compound & space group & system & method & remark & result \\
\hline
monoclinic Cd4GeSiO8 & P2/m, No. 10 & +1.6% (010) biaxial strain & DFT-r2SCAN & - & CBM effective mass 0.19 m_e \\
tetragonal BeHgPbSe4 & I-4, No. 82 & - & DFT-PBEsol & - & wavenumber of the lowest-lying optical phonon at the Brillouin zone centre (negative if imaginary) 44.42 1/cm \\
CrMn2Ni & Fm-3m & - & DFT-PBEsol & doubtful: the cell is unstable against strain in DFT & longitudinal wave velocity of the polycrystalline aggregate 5.523 km s⁻¹; transverse elastic wave velocity in the polycrystal 2.553 km s⁻¹; Debye temperature from elastic wave velocities 382.0 K \\
monoclinic Ru4PtNi & Cm, No. 8 & ordered, space group Cm, 38% unlike pairs & DFT-r2SCAN & - & calculated VBM–CBM gap 0.00 eV \\
BaPtSn & P213 & - & SG4 & - & mean atomic volume 29.5 Å^3/atom \\
tetragonal LiF5 & I41/amd, No. 141 & - & DFT-PBEsol & - & CBM effective mass 0.52 m_e \\
Pd2AuIn & P4/mmm & - & DFT-HSE06 & - & DOS near EF (about ±0.2 eV) 0.143 states/eV per atom; Hill shear modulus 56.02 GPa; Hill Young's modulus EH 149.1 GPa; elastic stiffness c11 201.3 GPa; elastic stiffness c12 110.2 GPa; elastic stiffness c13 125.7 GPa \\
orthorhombic TiNi6Al & Pmm2, No. 25 & - & PET-OMat-S (machine-learned potential) & - & mean atomic volume 11.5 Å^3/atom \\
monoclinic Y3Ga2SnGe & Cm, No. 8 & - & DFT-r2SCAN & - & DOS near EF (about ±0.2 eV) 0.542 states/eV per atom \\
orthorhombic Sr2CaBi2 & Cmc21, No. 36 & - & DFT (LDA) & doubtful: the gap is so narrow that the bands may be inverted & CBM effective mass 0.07 m_e \\
tetragonal Ni3Al & I4/mmm, No. 139 & - & r2SCAN+rVV10 & - & mean atomic volume 10.9 Å^3/atom \\
monoclinic SrGe2I6 & C2/m, No. 12 & -1% (001) biaxial strain & r2SCAN+rVV10 & - & mean atomic volume 38.9 Å^3/atom \\